DFT results

Nb2W2SeTe7 [P3m1, No. 156], substitutional Sb on the Te site (site 6 of 7), 1 in 21 by rMS-RPBEl => density of electronic states g(E) within roughly 0.4 eV on either side of the Fermi level 0.539 states/eV per atom
TiRu2Pt2Al3 [P4mm, No. 99], substitutional Au on the Ru site (next to 4 Al, 1 Pt, 5 Ru and 4 Ti), 1 in 8 by DFT-r2SCAN => density of electronic states g(E) within roughly 0.4 eV on either side of the Fermi level 0.372 states/eV per atom
MgRuCoGe [F-43m, No. 216] by r2SCAN+rVV10 => density of electronic states g(E) within roughly 0.4 eV on either side of the Fermi level 0.536 states/eV per atom
ordered Pt3Ge1.5Si0.5 [C2/m, No. 12] by r2SCAN+SOC => density of electronic states g(E) within roughly 0.4 eV on either side of the Fermi level 0.347 states/eV per atom
Sr2In3 [C2/m, No. 12], substitutional Pb on the In site (site 1 of 3), 1 in 18 by DFT-r2SCAN => density of electronic states g(E) within roughly 0.4 eV on either side of the Fermi level 0.643 states/eV per atom
AuGa2Se4 [P-42m], neutral Ga vacancy, 28-atom cell by DFT-r2SCAN => density of electronic states g(E) within roughly 0.4 eV on either side of the Fermi level 0.374 states/eV per atom
Pd5Te [C2/m, No. 12] by vdW-DF-cx => density of electronic states g(E) within roughly 0.4 eV on either side of the Fermi level 0.634 states/eV per atom
TiMo3STe7 [Pm], neutral Mo-on-Te antisite (site 4 of 7), 24-atom cell by BEEF-vdW => density of electronic states g(E) within roughly 0.4 eV on either side of the Fermi level 0.578 states/eV per atom
SrIrZn2 [R3m, No. 160] by DFT-HSE06 (remark: doubtful) => density of electronic states g(E) within roughly 0.4 eV on either side of the Fermi level 0.372 states/eV per atom
Ti2VIr [Fm-3m] by DFT-PBEsol => density of electronic states g(E) within roughly 0.4 eV on either side of the Fermi level 1.089 states/eV per atom, spin polarization near the Fermi level -31.95 %, maximum spin magnetic moment on a single atom 1.101 μ_B, E_MCA (positive: easy axis, negative: easy plane) 0.000 meV atom⁻¹, magneto-crystalline anisotropy energy (MAE) per volume (positive values favour an easy axis) 0.000 MJ/m³, orbital magnetic moment of the most magnetic element 0.005 μ_B
TiTaNb [P3m1, No. 156], substitutional Sc on the Ti site, 1 in 9 by r2SCAN+SOC => density of electronic states g(E) within roughly 0.4 eV on either side of the Fermi level 1.333 states/eV per atom
Ba8Sb5Te [I-4], neutral Ba vacancy (site 1 of 2), 28-atom cell by DFT-PBEsol => density of electronic states g(E) within roughly 0.4 eV on either side of the Fermi level 0.818 states/eV per atom
K3Ta2PbO9 [P-3m1, No. 164], substitutional Ba on the K site (site 1 of 2), 1 in 6 by HSE12 => density of electronic states g(E) within roughly 0.4 eV on either side of the Fermi level 0.303 states/eV per atom
ZrTaSe2Te2 [P-3m1, No. 164] by optB88-vdW => density of electronic states g(E) within roughly 0.4 eV on either side of the Fermi level 0.413 states/eV per atom
CoPdNi4 [Cm, No. 8] by DFT-PBEsol => density of electronic states g(E) within roughly 0.4 eV on either side of the Fermi level 1.309 states/eV per atom, spin polarization near the Fermi level -68.28 %, maximum spin magnetic moment on a single atom 1.842 μ_B
Pd2AuSe3 [P-3m1, No. 164] by DFT (LDA) => density of electronic states g(E) within roughly 0.4 eV on either side of the Fermi level 0.375 states/eV per atom